DFT results

1. rhombohedral SnB2TiO6 (R-3): DFT-HSE06 calculated smallest direct gap 3.239 eV
2. NaRhTe2 (R3m): PET-OMat-S (machine-learned potential) softest optical mode frequency at q = 0 (negative if unstable) 85.86 1/cm